Simulation summary

At the level of a mean-field microkinetic model on rev-vdW-DF2 (worse than guessing on published processes), thermal atomic layer deposition of NiSi on the Ni/Si-terminated NiSi(010) surface (axes b < a < c) using Ni(CH2CHCH2)2 followed by Si3H8 (doses: 10 Pa for 2 s then 100 Pa for 10 s, with 5 s purges) (remark: this model missed its lab check; growth from the precursor alone may be false; the precursor already loosens a ligand as it lands; the model has no sink for the precursor's carbon, so any that stays limits growth; saturation is unsure, as dense layers rebuild the surface; by-products leave only because the model's crowding weakens their binding; unlimited, CVD-like growth from an endless supply of gas, off the film's composition, with solid C favoured; the precursor alone deposits more if its residues can form a compound) shows a net areal density of Ni atoms added per cycle at 200 °C of 6.3 atoms/nm² and a net areal density of Si atoms added per cycle at 200 °C of 13 atoms/nm².